Calculated properties

formula & system & functional & remark & energy of the product minus that of the free molecule plus the empty glass [eV] \\
\hline
InGaZnO₄ glass & reaction Ga-O + HF → Ga-F + H-O of one molecule with one Ga-O bond, at a single typical bond 1.9 Å long, where the attacked gallium has 5 Ga–O bonds and the leaving oxygen has 1 O–Ga and 3 O–In bonds, the reacting one at 95°, 97° and 134° to the others & rev-vdW-DF2 on r2SCAN+rVV10 geometries & the same calculation in r2SCAN+rVV10 missed its lab check on reaction energies; a learned potential made the glass; other bonds change too; the search is unsure in glasses with a metal; the molecule falls apart with no barrier; the attacked bond doesn't fully break & 0.16 \\